First-principles data

Task: estimate the r²SCAN+rVV10 result for (Zn, Ti)-codoped w-GaN with Zn on 16.7% and Ti on 16.7% of cation sites (zero pressure, one Ga32Zn8Ti8N48 SQS, single-domain state) (remark: not checked against measurements).
Answer: stiffness tensor element c11 314 GPa, stiffness tensor element c12 139 GPa, stiffness tensor element c13 114 GPa, stiffness tensor element c33 320 GPa and stiffness tensor element c44 79 GPa

Task: estimate the r2SCAN meta-GGA result for Lu-doped polar orthorhombic ZrO2 (Pca2₁) with Lu on 6.25% of cation sites and charge-compensating vacancies on 1.56% of O sites (film orientation (111), biaxial strain +2%, alloy model: one Zr30Lu2O63 SQS, domain state: single, tensor axes: 1 = long axis, 3 = P direction from the fluorite reference) (remark: not checked against measurements).
Answer: stiffness tensor element c11 259 GPa, stiffness tensor element c22 357 GPa, stiffness tensor element c33 363 GPa, stiffness tensor element c23 110 GPa, stiffness tensor element c13 69 GPa and stiffness tensor element c12 91 GPa

Q: What does HSE06 hybrid DFT give for HfO2 (polar orthorhombic, Pca2_1) co-doped with Gd on 6.25% and Si on 3.12% of cation sites, with charge-compensating vacancies on 1.56% of the O sublattice (cell and ions relaxed to zero stress, single Hf29Gd2SiO63 SQS cell, single-domain state, 1 along the long axis, 3 along P measured from the fluorite phase) (remark: not checked against measurements)?
A: The stiffness tensor element c11 is 328 GPa, the stiffness tensor element c22 is 378 GPa, the stiffness tensor element c33 is 390 GPa, the stiffness tensor element c23 is 125 GPa, the stiffness tensor element c13 is 105 GPa and the stiffness tensor element c12 is 124 GPa.

Q: What does DFT-LDA give for (Ca, Hf)-codoped w-GaN with Ca on 8.33% and Hf on 8.33% of cation sites ((0001) film, ε_xx = ε_yy = +2%, single SQS cell (Ga40Ca4Hf4N48), single ferroelectric domain) (remark: not checked against measurements)?
A: The stiffness tensor element c11 is 277 GPa, the stiffness tensor element c12 is 114 GPa, the stiffness tensor element c13 is 104 GPa, the stiffness tensor element c33 is 266 GPa and the stiffness tensor element c44 is 84 GPa.

Q: What does r²SCAN+rVV10 give for La-doped polar orthorhombic Hf0.5Zr0.5O2 (Pca2₁) with La on 12.5% of cation sites and charge-compensating vacancies on 3.12% of O sites (film orientation (001), biaxial strain 0%, alloy model: one Hf14Zr14La4O62 SQS, domain state: single, tensor axes: 1 = long axis, 3 = P direction from the fluorite reference) (remark: not checked against measurements)?
A: The stiffness tensor element c11 is 311 GPa, the stiffness tensor element c22 is 350 GPa, the stiffness tensor element c33 is 371 GPa, the stiffness tensor element c23 is 133 GPa, the stiffness tensor element c13 is 120 GPa and the stiffness tensor element c12 is 128 GPa.

Task: estimate the DFT-LDA result for polar orthorhombic (Pca21) ZrO2 ((111)-oriented film, ε = +3% (biaxial), monodomain, x1 along the long cell axis, x3 along P referenced to fluorite) (remark: not checked against measurements).
Answer: stiffness tensor element c11 303 GPa, stiffness tensor element c22 370 GPa, stiffness tensor element c33 368 GPa, stiffness tensor element c23 114 GPa, stiffness tensor element c13 86 GPa and stiffness tensor element c12 107 GPa

Task: estimate the DFT-LDA result for Gd-doped polar orthorhombic HfO2 (Pca2₁) with Gd on 12.5% of cation sites and charge-compensating vacancies on 3.12% of O sites (film orientation (001), biaxial strain 0%, alloy model: one Hf28Gd4O62 SQS, domain state: single, tensor axes: 1 = long axis, 3 = P direction from the fluorite reference) (remark: not checked against measurements).
Answer: stiffness tensor element c11 360 GPa, stiffness tensor element c22 388 GPa, stiffness tensor element c33 389 GPa, stiffness tensor element c23 140 GPa, stiffness tensor element c13 132 GPa and stiffness tensor element c12 159 GPa

Q: What does DFT-LDA give for AlN (wurtzite, overall cation-site occupancy: Mg 12.5%, Hf 12.5%, adjacent basal planes filled with dopants in turn) (Al36Mg6Hf6N48 supercell, zero stress, monodomain) (remark: not checked against measurements)?
A: The stiffness tensor element c11 is 331 GPa, the stiffness tensor element c12 is 126 GPa, the stiffness tensor element c13 is 118 GPa, the stiffness tensor element c33 is 309 GPa and the stiffness tensor element c44 is 77 GPa.

Task: estimate the DFT-LDA result for polar orthorhombic (Pca21) ZrO2 with Sb on 6.25% of the cation sites and compensating vacancies on 1.56% of the O sites (stress-free, one quasi-random Zr30Sb2O63 cell, single domain, axis 1 the long one and 3 along the polarization as counted from fluorite) (remark: not checked against measurements).
Answer: stiffness tensor element c11 370 GPa, stiffness tensor element c22 357 GPa, stiffness tensor element c33 345 GPa, stiffness tensor element c23 122 GPa, stiffness tensor element c13 120 GPa and stiffness tensor element c12 153 GPa

Q: What does DFT (PBEsol) give for wurtzite-type GaN with boron substituted on 4.17% of the cation sites ((0001) film, ε_xx = ε_yy = -2%, single SQS cell (Ga46B2N48), single ferroelectric domain) (remark: not checked against measurements)?
A: The stiffness tensor element c11 is 388 GPa, the stiffness tensor element c12 is 160 GPa, the stiffness tensor element c13 is 104 GPa, the stiffness tensor element c33 is 434 GPa and the stiffness tensor element c44 is 91 GPa.

Q: What does DFT-LDA give for wurtzite AlN with Gd on 41.7% of the cation sites (stress-free, one quasi-random Al28Gd20N48 cell, single domain) (remark: not checked against measurements)?
A: The stiffness tensor element c11 is 219 GPa, the stiffness tensor element c12 is 122 GPa, the stiffness tensor element c13 is 123 GPa, the stiffness tensor element c33 is 204 GPa and the stiffness tensor element c44 is 59 GPa.

Task: estimate the r2SCAN meta-GGA result for (Mg, Hf)-codoped w-AlN with Mg on 8.33% and Hf on 8.33% of cation sites ((0001) film, ε_xx = ε_yy = +2%, single SQS cell (Al40Mg4Hf4N48), single ferroelectric domain) (remark: not checked against measurements).
Answer: stiffness tensor element c11 327 GPa, stiffness tensor element c12 115 GPa, stiffness tensor element c13 112 GPa, stiffness tensor element c33 249 GPa and stiffness tensor element c44 119 GPa

Task: estimate the HSE06 hybrid DFT result for Ta,N-codoped polar orthorhombic Hf0.5Zr0.5O2 (Pca2₁) with Ta on 6.25% of cation sites and N on 3.12% of anion sites (cell and ions relaxed to zero stress, single Hf15Zr15Ta2O62N2 SQS cell, single-domain state, 1 along the long axis, 3 along P measured from the fluorite phase) (remark: not checked against measurements).
Answer: stiffness tensor element c11 363 GPa, stiffness tensor element c22 419 GPa, stiffness tensor element c33 414 GPa, stiffness tensor element c23 135 GPa, stiffness tensor element c13 102 GPa and stiffness tensor element c12 137 GPa

Task: estimate the DFT (PBEsol) result for wurtzite GaN with Sc on 16.7% of the cation sites ((0001) film at +1% biaxial strain, one quasi-random Ga40Sc8N48 cell, single domain) (remark: not checked against measurements).
Answer: stiffness tensor element c11 289 GPa, stiffness tensor element c12 122 GPa, stiffness tensor element c13 106 GPa, stiffness tensor element c33 274 GPa and stiffness tensor element c44 82 GPa

Q: What does r2SCAN meta-GGA give for Pca2₁ ZrO2:N (6.25% anion-site substitution, 3.12% of O sites vacant for charge compensation) (mechanically free, Zr32O58N4 cell, monodomain, long axis as 1, polarization as 3, sign of P taken from the fluorite reference) (remark: not checked against measurements; the polar phase is strongly distorted; a more distorted form of the stress-free polar phase is lower)?
A: The stiffness tensor element c11 is 343 GPa, the stiffness tensor element c22 is 414 GPa, the stiffness tensor element c33 is 409 GPa, the stiffness tensor element c23 is 137 GPa, the stiffness tensor element c13 is 104 GPa and the stiffness tensor element c12 is 134 GPa.

Q: What does HSE06 hybrid DFT give for (Ca, Zr)-codoped w-GaN with Ca on 8.33% and Zr on 8.33% of cation sites (zero pressure, one Ga40Ca4Zr4N48 SQS, single-domain state) (remark: not checked against measurements)?
A: The stiffness tensor element c11 is 301 GPa, the stiffness tensor element c12 is 131 GPa, the stiffness tensor element c13 is 107 GPa, the stiffness tensor element c33 is 297 GPa and the stiffness tensor element c44 is 82 GPa.

Q: What does HSE06 hybrid DFT give for boron-doped wurtzite AlN, 8.33% of cation sites, column-ordered along the c direction (Al44B4N48 supercell, zero stress, monodomain) (remark: not checked against measurements)?
A: The stiffness tensor element c11 is 425 GPa, the stiffness tensor element c12 is 146 GPa, the stiffness tensor element c13 is 116 GPa, the stiffness tensor element c33 is 391 GPa and the stiffness tensor element c44 is 130 GPa.

Q: What does r²SCAN+rVV10 give for polar orthorhombic (Pca21) HfO2 with La on 6.25% of the cation sites and compensating vacancies on 1.56% of the O sites ((111) film at -2% biaxial strain, one quasi-random Hf30La2O63 cell, single domain, axis 1 the long one and 3 along the polarization as counted from fluorite) (remark: not checked against measurements)?
A: The stiffness tensor element c11 is 411 GPa, the stiffness tensor element c22 is 374 GPa, the stiffness tensor element c33 is 381 GPa, the stiffness tensor element c23 is 128 GPa, the stiffness tensor element c13 is 134 GPa and the stiffness tensor element c12 is 165 GPa.

Q: What does DFT-LDA give for (Mg, W)-codoped w-AlN with Mg on 12.5% and W on 4.17% of cation sites (zero pressure, one Al40Mg6W2N48 SQS, single-domain state) (remark: not checked against measurements)?
A: The stiffness tensor element c11 is 346 GPa, the stiffness tensor element c12 is 138 GPa, the stiffness tensor element c13 is 115 GPa, the stiffness tensor element c33 is 276 GPa and the stiffness tensor element c44 is 103 GPa.

Q: What does HSE06 hybrid DFT give for 12.5% Ce-substituted polar orthorhombic ZrO2 (Pca21) with layer-by-layer dopant filling of adjacent cation planes normal to b (mechanically free, Zr28Ce4O64 cell, monodomain, long axis as 1, polarization as 3, sign of P taken from the fluorite reference) (remark: not checked against measurements)?
A: The stiffness tensor element c11 is 318 GPa, the stiffness tensor element c22 is 397 GPa, the stiffness tensor element c33 is 395 GPa, the stiffness tensor element c23 is 137 GPa, the stiffness tensor element c13 is 103 GPa and the stiffness tensor element c12 is 127 GPa.

Task: estimate the DFT (PBEsol) result for Ca-doped polar orthorhombic HfO2 (Pca2₁) with Ca on 3.12% of cation sites and charge-compensating vacancies on 1.56% of O sites (film orientation (001), biaxial strain -3%, alloy model: one Hf31CaO63 SQS, domain state: single, tensor axes: 1 = long axis, 3 = P direction from the fluorite reference) (remark: not checked against measurements).
Answer: stiffness tensor element c11 459 GPa, stiffness tensor element c22 386 GPa, stiffness tensor element c33 426 GPa, stiffness tensor element c23 159 GPa, stiffness tensor element c13 154 GPa and stiffness tensor element c12 216 GPa

Q: What does DFT (PBEsol) give for polar orthorhombic (Pca21) Hf0.5Zr0.5O2 (film orientation (011), biaxial strain -3%, alloy model: one Hf16Zr16O64 SQS, domain state: single, tensor axes: 1 = long axis, 3 = P direction from the fluorite reference) (remark: not checked against measurements)?
A: The stiffness tensor element c11 is 451 GPa, the stiffness tensor element c22 is 434 GPa, the stiffness tensor element c33 is 397 GPa, the stiffness tensor element c23 is 150 GPa, the stiffness tensor element c13 is 152 GPa and the stiffness tensor element c12 is 193 GPa.

Q: What does r2SCAN meta-GGA give for (Sr, Hf)-codoped w-GaN with Sr on 12.5% and Hf on 12.5% of cation sites (zero pressure, one Ga36Sr6Hf6N48 SQS, single-domain state) (remark: not checked against measurements)?
A: The stiffness tensor element c11 is 249 GPa, the stiffness tensor element c12 is 119 GPa, the stiffness tensor element c13 is 101 GPa, the stiffness tensor element c33 is 255 GPa and the stiffness tensor element c44 is 67 GPa.

Task: estimate the DFT-LDA result for wurtzite GaN with Be on 12.5% of the cation sites and Si on 12.5% of the cation sites (stress-free, one quasi-random Ga36Be6Si6N48 cell, single domain) (remark: not checked against measurements).
Answer: stiffness tensor element c11 381 GPa, stiffness tensor element c12 135 GPa, stiffness tensor element c13 99 GPa, stiffness tensor element c33 407 GPa and stiffness tensor element c44 103 GPa

Task: estimate the DFT-LDA result for (Mg, Si)-codoped w-AlN with Mg on 16.7% and Si on 16.7% of cation sites (zero pressure, one Al32Mg8Si8N48 SQS, single-domain state) (remark: not checked against measurements).
Answer: stiffness tensor element c11 365 GPa, stiffness tensor element c12 136 GPa, stiffness tensor element c13 110 GPa, stiffness tensor element c33 336 GPa and stiffness tensor element c44 107 GPa

Q: What does DFT (PBEsol) give for ZrO2 (polar orthorhombic, Pca2_1) co-doped with La on 6.25% and Al on 6.25% of cation sites, with charge-compensating vacancies on 3.12% of the O sublattice (cell and ions relaxed to zero stress, single Zr28La2Al2O62 SQS cell, single-domain state, 1 along the long axis, 3 along P measured from the fluorite phase) (remark: not checked against measurements; the polar phase is strongly distorted)?
A: The stiffness tensor element c11 is 280 GPa, the stiffness tensor element c22 is 320 GPa, the stiffness tensor element c33 is 353 GPa, the stiffness tensor element c23 is 119 GPa, the stiffness tensor element c13 is 108 GPa and the stiffness tensor element c12 is 115 GPa.

Q: What does DFT-LDA give for wurtzite Al0.75Sc0.25N co-doped with Ti on 8.33% of cation sites and C on 8.33% of anion sites (zero pressure, one Al32Sc12Ti4C4N44 SQS, single-domain state) (remark: not checked against measurements)?
A: The stiffness tensor element c11 is 315 GPa, the stiffness tensor element c12 is 164 GPa, the stiffness tensor element c13 is 140 GPa, the stiffness tensor element c33 is 198 GPa and the stiffness tensor element c44 is 106 GPa.

Task: estimate the r²SCAN+rVV10 result for wurtzite AlN with Zn on 16.7% of the cation sites and Zr on 16.7% of the cation sites (stress-free, one quasi-random Al32Zn8Zr8N48 cell, single domain) (remark: not checked against measurements).
Answer: stiffness tensor element c11 314 GPa, stiffness tensor element c12 144 GPa, stiffness tensor element c13 124 GPa, stiffness tensor element c33 266 GPa and stiffness tensor element c44 93 GPa

Task: estimate the HSE06 hybrid DFT result for (Li, Hf)-codoped w-GaN with Li on 12.5% and Hf on 25% of cation sites (zero pressure, one Ga30Hf12Li6N48 SQS, single-domain state) (remark: not checked against measurements).
Answer: stiffness tensor element c11 260 GPa, stiffness tensor element c12 118 GPa, stiffness tensor element c13 105 GPa, stiffness tensor element c33 155 GPa and stiffness tensor element c44 79 GPa

Task: estimate the DFT-LDA result for (Mg, Hf)-codoped w-AlN with Mg on 4.17% and Hf on 4.17% of cation sites (zero pressure, one Al44Mg2Hf2N48 SQS, single-domain state) (remark: not checked against measurements).
Answer: stiffness tensor element c11 371 GPa, stiffness tensor element c12 145 GPa, stiffness tensor element c13 119 GPa, stiffness tensor element c33 328 GPa and stiffness tensor element c44 110 GPa

Task: estimate the r2SCAN meta-GGA result for polar orthorhombic (Pca21) HfO2 with In on 6.25% of the cation sites and Nb on 6.25% of the cation sites (stress-free, one quasi-random Hf28In2Nb2O64 cell, single domain, axis 1 the long one and 3 along the polarization as counted from fluorite) (remark: not checked against measurements).
Answer: stiffness tensor element c11 354 GPa, stiffness tensor element c22 404 GPa, stiffness tensor element c33 397 GPa, stiffness tensor element c23 131 GPa, stiffness tensor element c13 100 GPa and stiffness tensor element c12 136 GPa

Task: estimate the DFT (PBEsol) result for wz-AlN with O impurities on 6.25% of anion lattice sites, compensated by vacancies on 2.08% of cation lattice sites ((0001) film at +2% biaxial strain, Al47N45O3 cell, single domain) (remark: not checked against measurements).
Answer: stiffness tensor element c11 329 GPa, stiffness tensor element c12 105 GPa, stiffness tensor element c13 104 GPa, stiffness tensor element c33 278 GPa and stiffness tensor element c44 114 GPa